Q: What does DFT-PBEsol give for a Se substitutional (SeGe) in Ge (neutral charge state) (remark: rough, as its electronic state depends on the k-points)?
A: The Se-Ge bond length (4 nearest Ge atoms) is 2.60 angstrom.